Calculated properties

Ru$_{7}$Ni [Pmmm] by BEEF-vdW -> D(E) averaged from about 0.2 eV below to about 0.2 eV above E$_{F}$ 1.052 states/eV per atom
RhAu [I4$_{1}$/amd], same cell size and shape as RhNi by PBEsol -> D(E) averaged from about 0.2 eV below to about 0.2 eV above E$_{F}$ 1.369 states/eV per atom, average Fermi velocity 3.217 10⁵ m/s
HfRh$_{4}$In$_{2}$Si [P4/mmm], +2% biaxial strain in (001), no Poisson relaxation by r2SCAN -> D(E) averaged from about 0.2 eV below to about 0.2 eV above E$_{F}$ 0.506 states/eV per atom, energy relative to the unstrained structure 15.09 meV per atom, average of the two in-plane principal stresses (tension taken as positive) 7.411 GPa
Ag7Ga [Fmmm] by PBEsol -> D(E) averaged from about 0.2 eV below to about 0.2 eV above E$_{F}$ 0.279 states/eV per atom, isotropic shear modulus μ (Hill approximation) 24.58 GPa, VRH Young's modulus 68.89 GPa, Hill-averaged Poisson ratio 0.401, speed of sound (longitudinal, polycrystalline) 3.792 km s⁻¹, v$_{t}$ (polycrystal) 1.540 km s⁻¹
Hf2Nb3Te4 [Cm], +1.2% shear strain between [001] and [010] by r2SCAN+D3(BJ)-ATM -> D(E) averaged from about 0.2 eV below to about 0.2 eV above E$_{F}$ 0.392 states/eV per atom
HfZnGa$_{2}$ [P4/mmm] by PBEsol -> D(E) averaged from about 0.2 eV below to about 0.2 eV above E$_{F}$ 0.271 states/eV per atom, average Fermi velocity 8.661 10⁵ m/s, isotropic shear modulus μ (Hill approximation) 69.48 GPa, VRH Young's modulus 174.3 GPa, C11 200.0 GPa, C12 74.60 GPa
HgZn$_{5}$ [P$\bar{6}$2m] by MS1 -> D(E) averaged from about 0.2 eV below to about 0.2 eV above E$_{F}$ 0.291 states/eV per atom
YCu [Cmcm], same cell size and shape as YAu by optB88-vdW -> D(E) averaged from about 0.2 eV below to about 0.2 eV above E$_{F}$ 0.915 states/eV per atom, average Fermi velocity 2.967 10⁵ m/s
HfIrSn [P$\bar{6}$2m] by mBEEF -> D(E) averaged from about 0.2 eV below to about 0.2 eV above E$_{F}$ 0.198 states/eV per atom
ZrTe [P-6m2] by r2SCAN -> D(E) averaged from about 0.2 eV below to about 0.2 eV above E$_{F}$ 0.142 states/eV per atom
A15 V$_{3}$Sn by LDA -> D(E) averaged from about 0.2 eV below to about 0.2 eV above E$_{F}$ 1.617 states/eV per atom
CdOsF$_{6}$ [R$\bar{3}$] by PBEsol (remark: doubtful: the average over energy may be far from the value at the Fermi level itself, and can even change the other way) -> D(E) averaged from about 0.2 eV below to about 0.2 eV above E$_{F}$ 0.800 states/eV per atom
BaSr$_{4}$Sc [Amm2] by optB88-vdW -> D(E) averaged from about 0.2 eV below to about 0.2 eV above E$_{F}$ 1.912 states/eV per atom
WNb$_{2}$S$_{2}$Te$_{4}$ [P3m1] by r2SCAN -> D(E) averaged from about 0.2 eV below to about 0.2 eV above E$_{F}$ 0.872 states/eV per atom
CoNiP [P4/nmm], +3% biaxial strain parallel to (100) by r2SCAN (remark: doubtful: the average over energy may be far from the value at the Fermi level itself, and can even change the other way) -> D(E) averaged from about 0.2 eV below to about 0.2 eV above E$_{F}$ 0.200 states/eV per atom
MnFePt$_{2}$Ni$_{4}$ [Pmm2], -0.8% biaxial strain parallel to (001) by BEEF-vdW -> D(E) averaged from about 0.2 eV below to about 0.2 eV above E$_{F}$ 0.748 states/eV per atom, spin polarization near E$_{F}$ -31.68 %, largest local magnetic moment (spin contribution) 3.437 μB
Zr$_{3}$Ir$_{2}$Cu [Cmmm], -4.5% [001] uniaxial strain, lateral dimensions fixed by WC -> D(E) averaged from about 0.2 eV below to about 0.2 eV above E$_{F}$ 0.699 states/eV per atom
ZrPd$_{7}$Pt [Imm2] by PBEsol -> D(E) averaged from about 0.2 eV below to about 0.2 eV above E$_{F}$ 0.920 states/eV per atom
YAgCd [C2/m], on the lattice of YAgAl by r2SCAN -> D(E) averaged from about 0.2 eV below to about 0.2 eV above E$_{F}$ 0.735 states/eV per atom
Pt$_{2}$Fe$_{5}$Pd [Imm2], same cell size and shape as Mn$_{2}$Fe$_{5}$Pd by HISS -> D(E) averaged from about 0.2 eV below to about 0.2 eV above E$_{F}$ 0.357 states/eV per atom, spin polarization near E$_{F}$ -39.04 %, largest local magnetic moment (spin contribution) 3.169 μB
MgMn$_{2}$C [R3m] by WC -> D(E) averaged from about 0.2 eV below to about 0.2 eV above E$_{F}$ 0.528 states/eV per atom, average Fermi velocity 2.144 10⁵ m/s, spin polarization near E$_{F}$ -14.39 %, largest local magnetic moment (spin contribution) 2.186 μB
MnTeS$_{2}$ [R$\bar{3}$m], +2% biaxial strain in (0001), no Poisson relaxation by LDA -> D(E) averaged from about 0.2 eV below to about 0.2 eV above E$_{F}$ 0.730 states/eV per atom, average Fermi velocity 3.570 10⁵ m/s, spin polarization near E$_{F}$ -51.39 %, largest local magnetic moment (spin contribution) 1.933 μB, K$_{u}$ -1.431 MJ/m³, element-resolved orbital moment for the most magnetic element 0.018 μB
YbNiIn$_{2}$ [Cmcm], -3% [010] uniaxial strain by HSE06 -> D(E) averaged from about 0.2 eV below to about 0.2 eV above E$_{F}$ 0.331 states/eV per atom
ZrTiSe4 [P2/m], -3% uniaxial strain along [010] by LDA -> D(E) averaged from about 0.2 eV below to about 0.2 eV above E$_{F}$ 0.261 states/eV per atom, energy relative to the unstrained structure 6.700 meV per atom, longitudinal stress in uniaxial tension (+) or compression (−) -3.336 GPa